Crystal & System & Method & Remark & Result \\
\hline
freestanding polar orthorhombic (Pmn2_1) HfO₂ (011) slab with 5 cation layers & Miller indices referred to a 3.4 × 5.1 × 3.8 Å cell, NH substituted for O, 2 per 43 Å² surface cell on each side & PBEsol on r2SCAN+rVV10 geometries & not checked against measurements; includes the effect of the field from its faces' net charge; it may have no barrier to the lower form; rough, as the bare film leaves this phase; only metastable & formation energy per NH replacing one O of the pristine slab, using NH₃ and producing H₂O (negative if favorable) 1.899 eV \\
a free-standing (001) film of 6 cation layers cut from tetragonal (P42/nmc) ZrO2 & indexed on a 3.6 × 3.6 × 5.2 Å cell, with 1 × (3 O replaced by 2 N) on each face per 26 Å² cell & r2SCAN on r2SCAN+rVV10 geometries & not checked against measurements; the bare film is only metastable; it may have no barrier to the lower form; only metastable & reaction energy ΔE of the bare slab with NH₃, giving off H₂O, per 3 O removed and 2 N incorporated (ΔE < 0 favourable) 6.353 eV \\